With r2SCAN, we obtain for Pd$_2$ZrY (Amm2) a density ρ of 7.97 g/cc, a formation energy with respect to competing phases of 40 meV atom⁻¹, a cohesive energy of the solid of 5.26 eV atom⁻¹ and a D(E$_F$) of 0.65 per eV per atom.

With r2SCAN, we obtain for Bi$_6$PtRu (Pmn2$_1$) a density ρ of 11.37 g/cc, a formation energy with respect to competing phases of 89 meV atom⁻¹, a cohesive energy of the solid of 3.22 eV atom⁻¹ and a D(E$_F$) of 0.48 per eV per atom.

With r2SCAN, we obtain for BeHoGe (P6$_3$/mmc) a density ρ of 7.75 g/cc, a formation energy with respect to competing phases of -75 meV atom⁻¹ and a D(E$_F$) of 0.38 per eV per atom.

Calculations on NiGd$_2$BaO$_5$ (Immm) with r2SCAN yield a density ρ of 7.75 g/cc, a formation energy with respect to competing phases of -1 meV atom⁻¹ and a cohesive energy of the solid of 6.20 eV atom⁻¹.

With r2SCAN+U, we obtain for B2 Cu1 O4 (I-4, #82) a density ρ of 4.31 g/cc and a formation energy with respect to competing phases of 80 meV atom⁻¹. In the lab, B2 Cu1 O4 (tetragonal, I-42d) shows a density of 3.859 g/cm³.

With r2SCAN, we obtain for Ni$_{16}$Ge$_4$Si$_4$C (Cm) (NM calculation) a density ρ of 8.13 g/cc, a cohesive energy of the solid of 4.90 eV atom⁻¹ and a D(E$_F$) of 0.486 per eV per atom.

Calculations on CsTi7Bi3 (P-3m1) with r2SCAN+rVV10 yield a density ρ of 6.88 g/cc, a formation energy with respect to competing phases of 23 meV atom⁻¹, a cohesive energy of the solid of 4.14 eV atom⁻¹ and a D(E$_F$) of 0.55 per eV per atom.

Calculations on Cu28Zn12Ga11 (R3m) with r2SCAN yield a density ρ of 8.42 g/cc, a formation energy with respect to competing phases of 37 meV atom⁻¹, a cohesive energy of the solid of 3.18 eV atom⁻¹ and a D(E$_F$) of 0.16 per eV per atom.

Calculations on Ti4Fe3Hg3 (P4/mmm) with r2SCAN yield a density ρ of 9.76 g/cc, a formation energy with respect to competing phases of 54 meV atom⁻¹, a cohesive energy of the solid of 3.52 eV atom⁻¹ and a D(E$_F$) of 0.54 per eV per atom.

With PBEsol, we obtain for TaCuO$_3$ (C2/m) a density ρ of 7.04 g/cc and a formation energy with respect to competing phases of 44 meV atom⁻¹.

Calculations on Sc$_2$S$_3$ (Fddd) with r2SCAN yield a density ρ of 2.89 g/cc, a formation energy with respect to competing phases of -126 meV atom⁻¹ and a cohesive energy of the solid of 5.58 eV atom⁻¹. When it is measured, the density is 2.897 g/cm³ (pycnometry) and the cohesive energy is 5.71 eV per atom (heats of formation).

With r2SCAN+rVV10, we obtain for SnRh$_2$ZrSb$_2$ (P$\bar{4}$m2) a density ρ of 8.65 g/cc, a formation energy with respect to competing phases of 78 meV atom⁻¹, a cohesive energy of the solid of 5.17 eV atom⁻¹ and a D(E$_F$) of 0.13 per eV per atom.

Calculations on CsNaLiGaAs2 (Pbcm) with r2SCAN yield a density ρ of 4.18 g/cc, a formation energy with respect to competing phases of 25 meV atom⁻¹ and a cohesive energy of the solid of 2.66 eV atom⁻¹.

Calculations on Na$_3$C$_7$H$_2$ (P321) with r2SCAN+rVV10 yield a density ρ of 2.03 g/cc, a formation energy with respect to competing phases of 50 meV atom⁻¹, a cohesive energy of the solid of 5.22 eV atom⁻¹ and a D(E$_F$) of 0.13 per eV per atom.

With r2SCAN, we obtain for ZrAgKSeS$_2$ (P2$_1$/m) a density ρ of 4.33 g/cc, a formation energy with respect to competing phases of -19 meV atom⁻¹ and a cohesive energy of the solid of 4.34 eV atom⁻¹.

Calculations on MgZnTe2 (I-42d) with r2SCAN+rVV10 yield a density ρ of 4.66 g/cc, a formation energy with respect to competing phases of 16 meV atom⁻¹ and a cohesive energy of the solid of 2.89 eV atom⁻¹.

Calculations on NiSmGe (Pnma) with r2SCAN yield a density ρ of 8.46 g/cc and a D(E$_F$) of 0.72 per eV per atom.

With r2SCAN, we obtain for VIn$_2$KN$_4$ (P3$_1$21) a density ρ of 5.23 g/cc, a formation energy with respect to competing phases of 123 meV atom⁻¹ and a cohesive energy of the solid of 4.09 eV atom⁻¹.

With r2SCAN, we obtain for Hf$_2$CsTe$_3$ (P$\bar{6}$m2) a density ρ of 7.41 g/cc, a formation energy with respect to competing phases of 153 meV atom⁻¹, a cohesive energy of the solid of 4.25 eV atom⁻¹ and a D(E$_F$) of 0.45 per eV per atom.

With r2SCAN, we obtain for AlGa$_2$InO$_6$ (Pna2$_1$) a density ρ of 5.89 g/cc, a formation energy with respect to competing phases of 40 meV atom⁻¹ and a cohesive energy of the solid of 5.17 eV atom⁻¹.

Calculations on Mn3TiN4 (Pm-3m) with r2SCAN yield a density ρ of 6.01 g/cc, a formation energy with respect to competing phases of 4 meV atom⁻¹, a cohesive energy of the solid of 5.11 eV atom⁻¹ and a D(E$_F$) of 0.33 per eV per atom.

Calculations on Ti3C (P-6m2) (no spin) with r2SCAN yield a density ρ of 4.52 g/cc, a cohesive energy of the solid of 5.93 eV atom⁻¹ and a D(E$_F$) of 0.71 per eV per atom.

With r2SCAN, we obtain for SnCa$_3$Se$_4$ (P2/c) a density ρ of 4.32 g/cc, a formation energy with respect to competing phases of 37 meV atom⁻¹ and a cohesive energy of the solid of 4.27 eV atom⁻¹.

Calculations on Ga$_5$Cd$_6$Cu$_4$LiS$_{16}$ (P2) with r2SCAN yield a density ρ of 4.39 g/cc, a formation energy with respect to competing phases of 59 meV atom⁻¹ and a cohesive energy of the solid of 3.40 eV atom⁻¹.